Computed values

bare Ru(0001), F atom (bonded to S, and to Ru of the surface; one of 2 alike) of intact adsorbed SF4, coverage 0.99 per nm²
functional: r²SCAN+rVV10
remark: at best metastable, as a reacted form is lower
length of the F–S bond: 1.85 Å
F–Ru bond length to the surface: 2.18 Å
z coordinate relative to the highest non-hydrogen atom of the slab without adsorbate: 2.1 Å

pristine rhodium (111) substrate, F atom (in F3S; bonded to S; one of 3 alike) of reacted SF6 (split into F3S (on Rh) and 3 × F (on Rh)), adsorbate coverage of 1.01 per nm²
functional: r²SCAN+rVV10
remark: other products may be lower
length of the F–S bond: 1.59 Å
z coordinate relative to the highest non-hydrogen atom of the slab without adsorbate: 3.0 Å

clean AlN(10-10) slab, F atom (in F3S; bonded to S; one of 3 alike) of reacted SF6 (split into F3S (on N) and 3 × F (on Al)), adsorbate coverage of 1.08 per nm²
functional: r²SCAN+rVV10
remark: other products may be lower
length of the F–S bond: 1.52 Å
z coordinate relative to the highest non-hydrogen atom of the slab without adsorbate: 2.3 Å

distorted cubic TaN(100) without adsorbates, F atom (in F2S; bonded to S; one of 2 alike) of reacted SF6 (split into F2S (on Ta) and 4 × F (on Ta)), adsorbate coverage of 0.65 per nm²
functional: r²SCAN+rVV10
remark: the thin slab distorts; the surface is metastable, as it has a lower form; other products may be lower
length of the F–S bond: 1.59 Å
z coordinate relative to the highest non-hydrogen atom of the slab without adsorbate: 2.5 Å

pristine iridium (111) substrate, F atom (in F3S; bonded to S; one of 3 alike) of reacted SF4 (split into F3S (on Ir) and F (on Ir)), adsorbate coverage of 0.98 per nm²
functional: r²SCAN+rVV10
remark: other products may be lower
length of the F–S bond: 1.64 Å
z coordinate relative to the highest non-hydrogen atom of the slab without adsorbate: 2.8 Å

clean RuAl(110) slab, F atom (in FS; bonded to S) of reacted SF4 (split into FS (on Ru), F (on Al) and 2 × F (on Al and Ru)), adsorbate coverage of 1.00 per nm²
functional: r²SCAN+rVV10
remark: other products may be lower
length of the F–S bond: 1.68 Å
z coordinate relative to the highest non-hydrogen atom of the slab without adsorbate: 2.9 Å